optB88-vdW//rev-vdW-DF2 predicts that iPr-dad adsorbed on Co/Si-terminated CoSi2(110) (iPr-dad: 1,4-diisopropyl-1,4-diazabutadiene) (remark: the same calculation in rev-vdW-DF2 missed its lab check on binding energies) has a harmonic free energy of adsorption at 10 Pa and 200 °C of -1.11 eV, a harmonic free energy of adsorption at 10 Pa and 300 °C of -0.79 eV and a harmonic free energy of adsorption at 10 Pa and 400 °C of -0.46 eV.

optB88-vdW//rev-vdW-DF2 predicts that Al(CH3CH(CH2)CH3)2(CH2CHCH2) adsorbed on Al/Ni-terminated NiAl(110) (remark: the same calculation in rev-vdW-DF2 missed its lab check on binding energies; some starts fell apart, so it may be short-lived) has a harmonic free energy of adsorption at 10 Pa and 200 °C of -0.08 eV, a harmonic free energy of adsorption at 10 Pa and 300 °C of 0.22 eV and a harmonic free energy of adsorption at 10 Pa and 400 °C of 0.52 eV.